Calculated properties

At the r2SCAN+rVV10 level, the (001) surface of TlAlI4 [P21/c] (ending in I over I and TlAl) shows an outward relaxation of surface I atoms relative to the slab center of -0.05 Å.
According to r2SCAN+rVV10 with HSE06 band edges, an indium vacancy in Ag₂In₂TeSe₃ [C2] (in the growth regime where the defect forms most readily) (remark: further charges may be stable) has a defect formation energy of the +1 charge state for EF at the valence band edge of 2.27 eV, a defect formation energy of the 0 charge state for EF at the valence band edge of 2.49 eV, a defect formation energy of the -1 charge state for EF at the valence band edge of 2.62 eV, a defect formation energy of the -2 charge state for EF at the valence band edge of 3.71 eV and a defect formation energy of the -3 charge state for EF at the valence band edge of 4.56 eV.
According to HSE06 hybrid DFT, a sulfur self-interstitial in AgScS₂ [P3̄m1] has a (1+/0) donor level above the valence band of 0.18 eV, a (1+/0) donor level below the conduction band of 1.76 eV, a (0/2-) transition level above the valence band of 1.86 eV and a (0/2-) transition level below the conduction band of 0.08 eV.
According to r2SCAN+rVV10 with HSE06 band edges, an aluminum vacancy in Sr₃Al₂As₄ [C2/c] (in the growth regime where the defect forms most readily) (remark: further charges may be stable) has a midgap formation energy of 1.50 eV.
At the r2SCAN meta-GGA level, the (101̄1) TiTaC₂ surface [R3̄m] (C termination above Ta) shows an E_vac − EF of 5.3 eV.
According to r2SCAN meta-GGA, tellurohauchecornite (BiNi₉TeS₈) has a calculated Eg of 0.0 eV.
At the HSE06 hybrid DFT level, a silicon vacancy in zircon-type ZrSiO₄ (remark: the host may rearrange around v_Si(-1); v_Si can rearrange into a lower defect) shows a (1-/4-) transition level above the valence band of 2.93 eV and a (1-/4-) transition level below the conduction band of 3.52 eV.
At the r2SCAN meta-GGA level, the (001) CuAu-I-type MnPt surface (a half-occupied layer of Mn termination above Pt) shows a surface energy σ of 2.3 J m-2.
According to r2SCAN with HSE06 band edges, a copper vacancy in Cu₂ZnSnS₄ [I4̄] (Wyckoff 2c, x = 0, y = 0.5, z = 0.25, in the chemical potential limit that most favors the defect) has a midgap formation energy of 0.45 eV.
At the r2SCAN+rVV10 with HSE06 band edges level, a selenium atom occupying a phosphorus lattice site in ordered InAs₀.₂₅P₀.₇₅ [P4̄3m] (remark: further charges may be stable) shows a (1+/0) donor level above the valence band of 1.14 eV and a (1+/0) donor level below the conduction band of 0.01 eV.
At the r2SCAN+rVV10 level, a random alloy of Ba4GeAsP3 [P-43n] shows a ⟨dNN(Ge–As)⟩ of 2.49 Å and a ⟨dNN(Ge–P)⟩ of 2.37 Å.
At the r2SCAN+rVV10 with HSE06 band edges level, an oxygen vacancy in CaB₅O₈(OH)·H₂O [P2₁/c] (Wyckoff 4e, fractional coordinates (0.39, 0.67, 0.28), defect formation energy minimized over allowed chemical potentials) (remark: further charges may be stable) shows a defect formation energy of the +2 charge state for EF at the valence band edge of 0.25 eV, a defect formation energy of the +1 charge state for EF at the valence band edge of 2.75 eV and a defect formation energy of the 0 charge state for EF at the valence band edge of 3.69 eV.
At the r2SCAN with HSE06 band edges level, Cl on O's site in Sr3O(CO4) [I4/mcm] (site 16l at 0.12 0.62 0.33) shows a PL FWHM (300 K, hole capture, initial charge 0) of 1.07 eV.
According to r2SCAN meta-GGA, the (100) BaAg₂In₅ surface [Immm] (BaAg₂In₅ termination above BaAg₂In₅) has a surface energy σ of 0.6 J m-2.
At the r2SCAN+U level, the (121) VO surface [Pmmn] (VO termination above VO) shows an outward relaxation of surface V atoms relative to the slab center of -0.14 Å and an outward relaxation of surface O atoms relative to the slab center of -0.10 Å.
At the r2SCAN meta-GGA level, a neutral cadmium vacancy in Mg₅CdO₆ [C2/m] (cadmium chemical potential at its upper limit) shows an energy of formation with atoms fixed at their unrelaxed positions of 5.61 eV.
At the HSE06 hybrid DFT level, a defect pair of a lanthanum vacancy and a silicon atom occupying a lanthanum lattice site in hexagonal La₂O₃ [P3̄m1] (remark: the host may rearrange around Si_La–v_La(0); Si_La–v_La can rearrange into a lower defect; the host may rearrange around v_La(0)) shows an E_bind for neutral defects (positive if bound) of 4.04 eV.
At the r2SCAN meta-GGA level, the (010) Na₄AuTl surface [Fmmm] (a half-occupied layer of Na termination above 2 Au and, on the other side, a half-occupied layer of Na termination above Na₂Tl₂) shows a mean specific surface energy of 0.37 J m-2 and a mean tensile surface stress τ (in-plane average) of 0.3 N/m.
At the r2SCAN with HSE06 band edges level, a nitrogen atom occupying a selenium lattice site in Y₂Hf₂O₅Se₂ [I4/mmm] (remark: further charges may be stable) shows a (0/1-) acceptor level above the valence band of 0.74 eV and a (0/1-) acceptor level below the conduction band of 2.36 eV.
According to r2SCAN meta-GGA, a neutral magnesium vacancy in Ba₃MgSi₂O₈ [P3̄] (Wyckoff position 1b (0, 0, 0.5), in the Mg-rich limit) has a formation energy E_f of 8.1 eV.
At the r2SCAN+rVV10 level, the (100) SrCl₂·2H₂O surface [C2/c] (H termination above Cl, from the bulk band edges) shows an ionization potential of 6.9 eV.
According to r2SCAN meta-GGA, the (0001) Ba₃Co(CN)₃ surface [P6₃/m] (Ba3Co(CN)3 termination above Ba3Co(CN)3, from the bulk band edges) has a CBM depth below vacuum of 1.4 eV.
At the RPA+ on HSE06's orbitals level, interstitial silicon (Siᵢ) diffusion in GaP (zinc-blende, neutral) shows a three-dimensional diffusion barrier of 1.02 eV.
According to r2SCAN+rVV10, the (100) surface of SnSbBS4 [P21] (ending in half a plane of S over B, from the bulk band edges) has an ionization potential of 5.8 eV.